Simulation summary

r²SCAN on r²SCAN+rVV10 geometries run on hydroxylated cubic bixbyite Y2O3(111) (3.1 bridging OH/nm²), surface Y atom (bonded to 5 O, and to S of the adsorbate; 1.5 Å below the adsorbate-free surface's top heavy atom) beside reacted EtSH (split into C2H5S (on Y) and H (on O)), coverage 0.52 per nm² (remark: other products may be lower) finished: atoms-in-molecules (AIM) charge on Y in the ground state = 2.19 e, Bader charge of Y with the core hole (hole charge included) = 2.47 e